DFT results

## Cu2HgSnS4 (I-42m), Pb substituting for Sn, 1 in 4
MACE-MPA-0 (machine-learned potential) results
energy of substitution: 0.88 eV

## Ag3I2ClBr6 (#12)
r²SCAN results
mean I–neighbor distance (2 nearest neighbors): 2.728 Å
mean Cl–neighbor distance (2 nearest neighbors): 2.486 Å

## RhTi2Si2 (#12)
r²SCAN results
enthalpy of formation: -0.88 eV atom⁻¹

## BaCaO2 (P4/mmm)
HSE06 results
Debye temperature from elastic constants: 403.5 K

## SnGaAu2La (#129), (100) facet, 9.1 Å film
PBEsol results
E_vac − E_F: 4.11 eV

## Ag6Pt5 (#12), (100) facet, 9.1 Å film
HSE06 results
computed bandgap: 0.00 eV

## InGaAsSb (Cm), (010) surface, 6.5 Å film
PET-MAD-S 1.6+D3(BJ) (machine-learned potential) results
E_surf: 0.66 J/m²

## Ag8Ni (#139), (110) facet, 18.0 Å film
PBEsol results
D(E) averaged from about 0.2 eV below to about 0.2 eV above E_F: 0.340 states/eV per atom

## UNI (#129), ultrathin sheet, 2 layers
HSE06+D3(BJ) results
magnetic moment: 0.67 μB per atom

## L12 Ni3Ge (Pm-3m), Nb substituting for Ge, 1 in 8
r²SCAN results
energy of substitution: 0.08 eV

## In2Ga3Al2N7 (Cm), Se substituting for N (next to 3 Al and 1 Ga), 1 in 21
r²SCAN+D3(BJ)-ATM results
computed widest gap in the density of states around E_F: 1.436 eV
computed gap between the highest occupied and lowest unoccupied levels: 0.000 eV

## B4AlSb3As2 (#44)
SCAN results
remark: doubtful: it includes the strain energy of another functional's geometry
enthalpy of formation: 0.28 eV atom⁻¹

## Hf2TiSe2Te4, neutral Ti-on-Te antisite (next to 3 Hf) in a sheet, 27-atom cell, from the pure elements
r²SCAN+SOC results
remark: doubtful: it includes the strain energy of another functional's geometry
formation energy: 3.73 eV

## Ag2Au2Sr (#139), (100) facet, 4.1 Å film
r²SCAN results
E_surf: 0.89 J/m²

## BaH4O2I2 (#15), substitutional Te on the I site (TeI), 1 in 8
r²SCAN results
energy of substitution: 2.34 eV

## Al6P3AsSb2 (P3m1), Hg substituting for Al (site 4 of 6), 1 in 18
PBEsol results
remark: doubtful: the moment doesn't fit the electron count, so bands are partly filled on this k-mesh
total magnetic moment per cell: 0.640 Bohr magnetons
largest local spin magnetic moment μ_spin: 0.044 Bohr magnetons

## Zn5Zr4Ca (#123)
PET-OMAD-S (machine-learned potential) results
bulk modulus: 88 GPa

## Ti3CrRu4 (P4/mmm), neutral Ti vacancy (14-fold site), 32-atom cell
PBEsol results
D(E) averaged from about 0.4 eV below to about 0.4 eV above E_F: 0.668 states/eV per atom
spin polarisation near the Fermi level: 42.49 %
largest local spin magnetic moment μ_spin: 1.650 Bohr magnetons

## ZnGeP2 (#5)
HSE06 results
computed bandgap: 0.92 eV
experimental value: ZnGeP2 (chalcopyrite, I-42d): band gap = 2.2 eV (0 K, direct)

## Tl3PO4 (#173), substitutional Pb on the Tl site (PbTl), 8.33% Pb
r²SCAN results
computed widest gap in the density of states around E_F: 2.761 eV
computed gap between the highest occupied and lowest unoccupied levels: 0.000 eV

## RbGaSbH (P3m1), Te substituting for Sb, 1 in 9
PBEsol results
remark: doubtful
energy of substitution: -0.05 eV

## Cu5Au4Ni (#123), (110) facet, 8.2 Å film
optPBE-vdW results
E_vac − E_F: 5.10 eV

## LaNi6Cu6 (C2/m), Au substituting for Ni (12-fold site), 1 in 12
AM05 results
D(E) averaged from about 0.4 eV below to about 0.4 eV above E_F: 0.797 states/eV per atom

## Ir2Ca2GeSi (#99), neutral vacant Ca site (VCa) (14-fold site), 24-atom cell
HSE06 results
D(E) averaged from about 0.4 eV below to about 0.4 eV above E_F: 0.371 states/eV per atom